[r2SCAN with spin–orbit coupling] BiCdSe2I [C2/m, No. 12], conduction electrons (remark: The undoped crystal's own electrons and holes change the coefficient by 10 μV/K or more up to 10¹⁸ per cm³ at 900 K, and the second set's often at heavier doping and lower temperature too. Those values hang on the gap, and on giving electrons and holes the same relaxation time. r2SCAN usually makes a gap too narrow. HSE06 gives these bands a gap of 1.58 eV): thermoelectric power at 900 K and a carrier density of 1e+18 cm⁻³ = -637 μV/K, thermoelectric power at 900 K and a carrier density of 1e+19 cm⁻³ = -449 μV/K, thermoelectric power at 900 K and a carrier density of 1e+20 cm⁻³ = -251 μV/K, thermoelectric power at 900 K and a carrier density of 1e+21 cm⁻³ = -55 μV/K
[r2SCAN with spin–orbit coupling] Cs2YbCl4 [I4/mmm, No. 139] (remark: The undoped crystal's own electrons and holes change the coefficient by 10 μV/K or more up to 10¹⁹ per cm³ at 300 K, up to 10²¹ at 600 K and up to 10²¹ at 900 K, and the second set's often at heavier doping and lower temperature too. Those values, of which some even have their sign reversed, hang on the gap, and on giving electrons and holes the same relaxation time. r2SCAN usually makes a gap too narrow. HSE06 gives these bands a gap of 2.19 eV; The holes are so heavy that they may hop rather than move in bands, which the calculation assumes): carrier concentration n = p in the undoped material at 300 K = 3.5e+17 cm⁻³, carrier concentration n = p in the undoped material at 600 K = 1.8e+19 cm⁻³, carrier concentration n = p in the undoped material at 900 K = 7.4e+19 cm⁻³
[HSE06 with spin–orbit coupling] Cs2PdI2Br4 [I4/mmm], electrons: thermoelectric power at 900 K and a carrier density of 1e+18 cm⁻³ = -604 μV/K, thermoelectric power at 900 K and a carrier density of 1e+19 cm⁻³ = -422 μV/K, thermoelectric power at 900 K and a carrier density of 1e+20 cm⁻³ = -234 μV/K, thermoelectric power at 900 K and a carrier density of 1e+21 cm⁻³ = -65 μV/K
[r²SCAN] SrRu2O6 [P-31m, No. 162], 1s core orbital of oxygen, reference: IrO2, in space group 136: EB referred to the valence-band maximum (VBM) = 528.59 eV, BE shift = -1.41 eV, initial-state shift = -1.83 eV, screening contribution to the core-level shift = 0.42 eV
[r²SCAN] SrAl2Ge2 [P-3m1, No. 164]: mean linear expansion coefficient α at 1000 K = 12.7 10⁻⁶/K
[r2SCAN+rVV10] K3NdAs2S8 [C2/c, No. 15]: phonon free energy at 50 K = 34 meV per atom, phonon free energy at 100 K = 29 meV per atom, phonon free energy at 200 K = 8 meV per atom, phonon free energy at 298 K = -22 meV per atom, phonon free energy at 600 K = -159 meV per atom, phonon free energy at 1000 K = -400 meV per atom
[r²SCAN] Y2Pd2O7 [Fd-3m, No. 227], T = 600 K: lattice thermal conductivity = 6.8 W/mK, lattice thermal conductivity κl in the absence of isotopic disorder = 6.8 W/mK, lattice thermal conductivity at a grain size of 100 nm = 4.2 W/mK, lattice thermal diffusivity = 2.1 mm²/s, isochoric heat capacity per unit volume = 3.23 MJ/(m³ K), heat-capacity-weighted relative anharmonic linewidth (% of phonon frequency) = 3.1
[r2SCAN+rVV10] Li2Te2O5 [P21/c]: average Li vibrational frequency ωav = 388 cm^-1, average Te vibrational frequency ωav = 179 cm^-1, average O vibrational frequency ωav = 411 cm^-1
[r²SCAN] Sc2Se3 [R-3, No. 148]: one-dimensional r.m.s. amplitude of vibration of scandium atoms at 0 K = 0.048 Å, one-dimensional r.m.s. amplitude of vibration of selenium atoms at 0 K = 0.042 Å
[r²SCAN] AgCuF4 [P21/c, No. 14] (remark: may be too low, without LO-TO splitting): maximum phonon frequency = 539 cm^-1
[r²SCAN] ZnBeO2 [I-42d, No. 122]: phonon free energy at 50 K = 86 meV per atom, phonon free energy at 100 K = 85 meV per atom, phonon free energy at 200 K = 80 meV per atom, phonon free energy at 298 K = 68 meV per atom, phonon free energy at 600 K = 1 meV per atom, phonon free energy at 1000 K = -140 meV per atom
[r²SCAN] SrSn(SO4)2 [P-3, No. 147] (remark: has imaginary modes): clamped-ion dielectric permittivity ε(∞) = 2.93, index of refraction (n) = 1.71, birefringence Δn = 0.033, sub-bandgap reflectance = 0.069, αel = 17.4 Å³ per formula unit, highest polar LO phonon frequency = 1208 cm^-1
[HSE06 with spin–orbit coupling] AsO2 [Pnma, No. 62], conduction electrons: thermoelectric power at 600 K and a carrier density of 1e+18 cm⁻³ = -668 μV/K, thermoelectric power at 600 K and a carrier density of 1e+19 cm⁻³ = -470 μV/K, thermoelectric power at 600 K and a carrier density of 1e+20 cm⁻³ = -275 μV/K, thermoelectric power at 600 K and a carrier density of 1e+21 cm⁻³ = -105 μV/K
[r2SCAN with spin–orbit coupling] Ga2SnTe [I-42d, No. 122], hole-type charge carriers (remark: The undoped crystal's own electrons and holes change the coefficient by 10 μV/K or more up to 10¹⁹ per cm³ at 600 K and up to 10¹⁹ at 900 K, and the second set's often at heavier doping and lower temperature too. Those values, of which some even have their sign reversed, hang on the gap, and on giving electrons and holes the same relaxation time. r2SCAN usually makes a gap too narrow. HSE06 gives these bands a gap of 0.56 eV): thermoelectric power at 300 K and a carrier density of 1e+18 cm⁻³ = 407 μV/K, thermoelectric power at 300 K and a carrier density of 1e+19 cm⁻³ = 221 μV/K, thermoelectric power at 300 K and a carrier density of 1e+20 cm⁻³ = 80 μV/K, thermoelectric power at 300 K and a carrier density of 1e+21 cm⁻³ = 34 μV/K
[PBEsol with spin–orbit coupling] ZrSiTe [P4/nmm, No. 129]: electrical resistivity along the a axis at 300 K = 23 μΩ-cm, c-axis resistivity at 300 K = 93 μΩ-cm
[r2SCAN with spin–orbit coupling] Hg3BeSe4 [I-42m, No. 121], hole-type charge carriers (remark: The undoped crystal's own electrons and holes change the coefficient by 10 μV/K or more up to 10¹⁹ per cm³ at 600 K and up to 10¹⁹ at 900 K, and the second set's often at heavier doping and lower temperature too. Those values, of which some even have their sign reversed, hang on the gap, and on giving electrons and holes the same relaxation time. r2SCAN usually makes a gap too narrow. HSE06 gives these bands a gap of 0.71 eV): maximum S²σ/τ at 300 K = 8.5 ×10¹⁰ W/(m K² s), maximum S²σ/τ at 600 K = 30 ×10¹⁰ W/(m K² s), maximum S²σ/τ at 900 K = 52 ×10¹⁰ W/(m K² s)